First-principles data

With optB88-vdW//rev-vdW-DF2, we obtain for the reaction Si3H8* → SiH3SiH2* + SiH3* on Ru/Si-terminated CsCl-type RuSi(110) precovered with 7.2 Cl per nm² (0.97 nm² cell) (remark: the same calculation in rev-vdW-DF2 missed its lab check on clean surfaces' barriers; the surface itself rearranges; the layer rearranges into a higher form than its reference, and a lower one may exist; it may split as it lands; only an estimate, as no saddle converged) a transition-state energy relative to the adsorbed reactant of 0.69 eV.

Calculations on Zn on Ti's site in tetragonal SrTiO3 [I4/mcm] (net spin 1 μB at charge -1 and 0 μB at charge -2) with HSE06 (remark: one charge is never the lowest (negative U); depends on the cell's size; may include a distortion of the host itself; from an extrapolated curve; such values missed their lab check) yield a Franck–Condon relaxation energy in charge state -1 after a vertical transition from charge state -2 of 1.14 eV and a Huang–Rhys factor on the q = -1 potential energy surface, starting from the q = -2 structure of 34.

Calculations on the first transition state for Si-Ge bond cleavage by F⁻ in the SiGe cluster model SiH2(GeH3)-GeH3 in water (6 further explicit waters, etchant at 1 mol/L, associative path; at this point: Si-F forms) with ωB97M-V/SMD//B3LYP-D4 yield a Si-Ge WBO (bond to leaving group) of 0.98, a net atomic charge of the silicon centre from intrinsic atomic orbitals of 0.46 e, an IAO partial charge of the leaving germanium atom of 0.20 e and a Wiberg bond index (WBI) for the incipient Si–F bond of 0.18.

With rev-vdW-DF2 on r²SCAN+rVV10 geometries, we obtain for the reaction Si-O + HBr → Si-Br + H-O of one molecule with one Si-O bond in amorphous SiO2 structure of typical density obtained via bond-switching moves (at one 1.63 Å bond picked for a low product, with the attacked Si bonded to 4 O, and the leaving O to 2 Si at an angle of 133° to the bond) (remark: barely checked against measurements; the glass is a bond-switching model; probably about 0.2 eV too low, to judge by coupled cluster on molecules) a transition-state energy relative to the gas-phase molecule and pristine glass of 0.64 eV and an activation energy relative to the molecule's lowest-energy state next to the bond of 1.09 eV.

Calculations on an N atom (bonded to 2 H and C, and to Ir of the surface) of intact adsorbed MeNH2 on clean Ir(111) surface (coverage 0.98 per nm²) with PBEsol ΔSCF on r²SCAN+rVV10 geometries (remark: not checked against measurements) yield a core-level N 1s binding-energy shift (relative to N bonded to 2 H and C in gaseous MeNH2, after adding the adsorbate-free surface's work function) of 0.45 eV.

Calculations on the aqueous conversion of [Sn(C2H9N2)(OH)(H2O)3]²⁺ (roughly square pyramidal, singlet, ligand bound by 1 amine N, protonated at amine N) to [Sn(C2H9N2)(OH)(H2O)2]²⁺ (seesaw, singlet, ligand bound by 1 amine N, protonated at amine N) (balanced by liquid water; ligand, in any protonation state: ethylenediamine) with ωB97M-V/SMD//B3LYP-D4 with no outer waters (remark: not checked against measurements) yield a standard ΔG at 25 °C of -8.1 kJ mol⁻¹.

Calculations on the ligand transfer F* + SnCl4 → Cl* + SnFCl3, which hands Cl to a top Zr atom (originally bonded to 5 F and 3 O) on fluorinated m-ZrO2(-111), F areal density 18.0 × 10¹⁴ cm⁻² (1.33 nm² cell) with r²SCAN+rVV10 (remark: not checked against measurements; the starting site has a lower form; the surface is metastable, as it has a lower form) yield an adsorption energy of the unreacted molecule (negative = exothermic) of -0.55 eV and an energy of reaction from the isolated reactants to the adsorbed products, without desorption of -0.06 eV.

With rev-vdW-DF2, we obtain for the reaction Mo((CH3)3CN)2(N(CH3)2)2* + H* → Mo((CH3)3CN)2(N(CH3)2)* + HN(CH3)2* on Si-terminated Mo3Si(110) (remark: this method puts whole depositions too far uphill) a ΔE_rxn (species adsorbed separately) of -0.86 eV.